Simulation summary

Within DFT (PBEsol), PtNiCu3Al5 (space group P4mm) is found to have a bulk modulus B of 151 GPa.
Within PET-OMat-S (machine-learned potential), TaVPt4Ni2 (space group C222) is found to have a V/N of 14 Å^3/atom.
Within r2SCAN meta-GGA, IrRh5Al8 (space group P2/m, no. 10) ((001) plane strained biaxially by -1.5%) is found to have a lattice constant a of 7.042 Å, a lattice parameter b of 4.129 Å, a c-axis lattice parameter of 7.325 Å, a crystal density of 7.610 g/cm^3, an average nearest-neighbor distance ⟨dNN⟩ of 2.486 Å and a min. Al–1NN distance of 2.464 Å.
Within r2SCAN meta-GGA, Ni4CuIn (space group F-43m, no. 216) is found to have a formation energy from the elements of 0.0 eV atom⁻¹.